cobalt nickel silicide CoNiSi (space group F-43m) / PET-OMat-S (machine-learned potential) / shear modulus (Hill average) 19.53 GPa / Young's modulus (Hill average) 56.32 GPa / elastic constant C11 180.6 GPa / elastic constant C12 151.1 GPa / elastic constant C44 23.55 GPa / Poisson's ratio (Hill average) 0.442